Computed values

Calculations on the reaction CH3CH2OH* → CH2CH2OH* + H* on Ru(0001) precovered with 2.0 CH2CHCHCH2 per nm² (1.02 nm² cell) with harmonic transition-state theory on RPBE//rev-vdW-DF2 yield a log10 of the reverse rate constant in s⁻¹ at 300 °C, per site at unit coverages of 6.4.
Calculations on N on Si's site with added H near the interface of nitrided SiO2 on 4H-SiC(11-20) (2.3 Å into the 4H-SiC from interface 1) with HSE (remark: one site in one model; includes a wider rearrangement of the stack; the passivant doesn't stay bonded at the defect; not checked against measurements) yield a H binding energy at fixed charge state q = 0 (free-atom reference, positive = bound) of 3.26 eV, a BE w.r.t. free H atom (positive = bound, midgap E_F in 4H-SiC) of 3.03 eV and a hydrogen binding energy referenced to the isolated atom in the n-type limit (Fermi energy at the CBM of 4H-SiC, positive if favorable) of 3.26 eV.
With r2SCAN+rVV10//rev-vdW-DF2, we obtain for the surface dissociation step HCHO* + * → CH2* + O* on Al/Ru-terminated RuAl(110) (remark: not checked against measurements; the slab's lower magnetic state isn't used) a reaction energy with each species adsorbed separately of -0.87 eV.
Calculations on aqueous Sn–N bond cleavage by H2O2 (O–O bond intact) in the Sn(OH)3-NHSn(OH)3 cluster model of an oxidized tin nitride surface (pathway with the entering group first bound to the metal, at 1 M etchant with 3 more explicit waters) with PBE0-D3(BJ)/SMD//B3LYP-D4 (remark: this method missed its lab check; the metal has fewer neighbors than in many solids, so may react far more easily than its film; the metal may hold too few waters; ωB97M-V's barriers on metals are below measured ones; forms with a further bridge, which can be much lower, were left out) yield an activation free energy at 25 °C (largest rise from the reactants or any earlier minimum) of 64.2 kJ mol⁻¹ and a decadic logarithm of the Eyring–Polanyi rate per bond in s⁻¹ at 25 °C with etchant at 1 mol dm⁻³ of 1.5.
Calculations on the recoil ejection of Mg from the surface of initially bare MgO(100), then modified (O replaced by 2 F: 5.7 per nm²) (kick along the outward normal to the Mg atom, which has 1 Mg-O and 4 Mg-F bonds to the surface and lies 0.16 Å below the highest atom, 1.41 nm² cell at 0 K, one trajectory after a recoil of 13.44 eV) with r2SCAN molecular dynamics yield a ΔPE at 5.29 fs of 1.01 eV, a ΔPE at 10.91 fs of 3.04 eV, a ΔPE at 16.14 fs of 5.01 eV, a ΔPE at 23.41 fs of 6.94 eV, a ΔPE at 32.16 fs of 8.44 eV and a ΔPE at 40.87 fs of 9.63 eV.
With HSE, we obtain for a Si_C-O_C pair in 4H-SiC (4H polytype, charge +1, spin 1/2, on the hexagonal site of C and the quasi-cubic site of C, about Cs symmetry, nucleus: Si with 4 C at 1.85 to 1.88 Å, 2.93 Å from the atom with the most spin, mean of 2 alike) (remark: this charge is never the stable one; the isotropic part lacks core polarization) a Fermi-contact hyperfine coupling a for silicon-29 of -32.8 MHz and a silicon-29 dipolar hyperfine coupling constant (A∥ − A_iso)/2 of -1.93 MHz.
Calculations on the reaction Cu* + 2 Cl* + Hacnac(g) → Cu vacancy + CuCl(acnac)(g) + HCl(g) (acnac = 4-iminopent-2-en-2-olate) at a top Cu atom (originally bonded to 4 Cl) on CuCl2(001) surface (A = 1.67 nm² per surface cell) with RPBE//r2SCAN+rVV10 (remark: r2SCAN+rVV10 missed its lab check on which materials etch; a lower magnetic state may exist; its electronic state is in doubt) yield an overall energy of reaction per atom etched of 1.07 eV.
With r2SCAN+rVV10 on r2SCAN geometries, we obtain for the recoil ejection of Ti from the surface of bare TiN(100) modified by O replacing N (1.4 per square nanometre) (kick along the outward normal to Ti, 4 Ti-N and 1 Ti-O bonds to the surface, 0.20 Å below the highest atom, 0.71 nm² cell at 0 K) (remark: not checked against measurements; the free atom's calculated spin isn't the real one's) a vertical dissociation energy for removing a neutral titanium atom at fixed geometry of 9.10 eV.
With GGA-PBEsol, we obtain for the band of the symmetric Hf-O stretch of O bonded to Hf and two Zr (mixed with the skeletal bend at Zr bonded to seven O; one mode per cell) at the reacting site after the step HfCl3* → HfCl2* + Cl* (earlier: HfCl4 dissociates at its bond to Cl) on clean (-111) surface of ZrO2 in the monoclinic phase (A_cell = 1.3 nm²) (remark: not checked against measurements; the product may have lower forms; rough, from few k-points) an in-plane IR intensity per cell (x + y) of 130 km/mol.
With GGA-PBEsol, we obtain for t-phase ZrO2 (P42/nmc) with 12.5% Sc (cation-site basis) and 3.12% compensating O vacancies (O-site basis) (in-plane cell vectors of the polar phase's (111) plane scaled by -2% biaxial strain, own orientation of lowest energy, one special quasi-random Zr28Sc4O62 cell) (remark: not checked against measurements) a theoretical bandgap energy (counting any defect levels) of 3.92 eV.
Calculations on C on O's site near the interface of amorphous HfO2 on amorphous InGaZnO4 (6.7 Å into the amorphous InGaZnO4 from interface 1) with TASK (remark: one site in one model; the glass itself may hold the carrier; includes a wider rearrangement of the stack; an unsure charge correction; the same calculation in HSE06 missed its lab check) yield a defect level (+6/+2) above E_V of a-InGaZnO4 of 2.13 eV.
Calculations on a surface Hf atom (bonded to 6 O, and to O of the adsorbate; 1.5 Å below the adsorbate-free surface's top heavy atom) beside the adsorbed product of the step O-HfBr3* + H2O → O-HfBr2(OH)* + HBr (earlier: HfBr4 binds at O-H and loses Br as HBr) on hydroxylated m-HfO2(-111) slab with 2.3 singly coordinated and 2.3 bridge-bonded OH groups per nm² of surface (surface coverage 0.76 nm⁻²) with r2SCAN ΔSCF on r2SCAN+rVV10 geometries (remark: its lab check passed, but had no case like this; its calibration, in a metal, may not carry over; the product may have lower forms; less sure for a transition metal in a compound) yield a Hf 4f7/2 binding energy (referenced to the vacuum level of the adsorbate-free surface, calibrated to one measured line) of 21.50 eV.
With B3LYP-D4/C-PCM, we obtain for the fourth transition state (TS4) of water attack on the Si-N bond of the SiCN model cluster SiF3-N(CH3)2 in aqueous solution (3 further explicit waters, in pure water, associative path; at this point: Si-N breaks and 2 H transfers) a distance between the central Si and the leaving N of 3.153 Å and an unsigned wavenumber of the imaginary mode of 155 cm⁻¹.
With PBE0-D3(BJ)//ωB97X-D3(BJ), we obtain for the gas-phase ligand exchange Cu(P(CH3)3)(acac) + SiH2Cl2 → Cu(P(CH3)3)Cl + SiH2ClOC(CH3)(CHC(CH3)(O)) (acac: acetylacetonate) (remark: not checked against measurements) an enthalpy change from reactants to products at 298 K of -31.8 kJ mol⁻¹.
With r2SCAN on r2SCAN+rVV10 geometries, we obtain for 2H-MoTe2 (P63/mmc) with Sn on 4.17% of the Mo sites (5.4×10²⁰ cm⁻³) (bulk layered crystal, periodic array of neutral dopants, at the undoped r2SCAN+rVV10 lattice, no spin-orbit coupling) (remark: not checked against measurements; one dopant per cell can't show mixed charge states) a number of mobile carriers per dopant in the bands of the host of 0.00.
Calculations on a Ga atom (neighbours O at 1.83, 1.86, 1.88 and 1.89 Å; nearest metal Ga at 2.71 Å; 2.32 Å from the defect) at an O vacancy holding one H (charge 0; as H on metal; the missing O was bonded to 3 Ga; nearest metals Ga at 1.7 Å, Ga at 1.9 Å, Ga at 2.3 Å, Zn at 3.4 Å and Zn at 3.7 Å) in amorphous gallium-zinc oxide (1:2 Ga:Zn) with HSE06 on r2SCAN geometries (remark: not checked against measurements; a learned potential made the glass; it may ionize in a larger cell; this method's Ga and In couplings were 30 to 70% too small in two measured radicals; the isotropic part lacks core polarization; this form is never the stable one in HSE06) yield a ⁶⁹Ga isotropic hyperfine coupling constant of 98.0 MHz, a ⁶⁹Ga hyperfine tensor principal component with the smallest absolute value of 92.0 MHz, an intermediate-magnitude principal value of the ⁶⁹Ga hyperfine tensor of 94.0 MHz and a gallium-69 principal hyperfine parameter A of largest magnitude of 109 MHz.